First-principles data

r2SCAN predicts that VPbAsO₆ [P312] has an E_f of -1.80 eV atom⁻¹.
PBEsol gives BaGeF [R-3m] an E_f of -2.20 eV atom⁻¹.
PBEsol predicts that MoMg₃O₆ [R3] has an E_f of -2.48 eV atom⁻¹.
r2SCAN predicts that Zn₄CdSSe₄ [I4̄m2] has an E_f of -0.84 eV atom⁻¹.
WC gives CdZn5S4Te2 [P3m1] an E_f of -0.55 eV atom⁻¹.
r2SCAN+D3(BJ) predicts that barium titanium selenide (BaTiSe₃) [P4mm] has an E_f of -1.69 eV atom⁻¹.
r2SCAN predicts that Hg₂PCl₂ [C2/m] has an E_f of -0.59 eV atom⁻¹.
When InS (Pnnm) is measured, the formation enthalpy is -138.1 kJ/mol (298.15 K). rVV10 predicts that indium monosulfide (InS) [Fmm2] has an E_f of -0.61 eV atom⁻¹.
r2SCAN gives Al₃Cu₂ZnZrSc₂ [Amm2] an E_f of -0.45 eV atom⁻¹.
PET-OMAD-S (machine-learned potential) predicts that PdTiSi [F4̄3m] has an E_f of -0.69 eV atom⁻¹.
SCAN+rVV10 gives Sn₃GeC₂Pb₂ [R3m] (remark: doubtful: it includes the strain energy of another functional's geometry) an E_f of 0.73 eV atom⁻¹.
HSE06 predicts that Sn₂Cu₂InAg₃ [Amm2] (remark: doubtful: it relaxed to a cell whose proportions differ from the given one's by over 8%) has an E_f of 0.06 eV atom⁻¹.
r2SCAN predicts that Al₂Cu₂NiRhTa₂ [P4̄m2] has an E_f of -0.38 eV atom⁻¹.
PET-OMat-S (machine-learned potential) gives La3CuAl3Si2 [P-62m] an E_f of -0.56 eV atom⁻¹.
HSE06 gives NiMnCo₂B₂ [Fmm2] an E_f of -0.26 eV atom⁻¹.
HSE06 gives Ba3SrTa2O9 [P-3m1] (remark: doubtful: it includes the strain energy of another functional's geometry) an E_f of -3.12 eV atom⁻¹.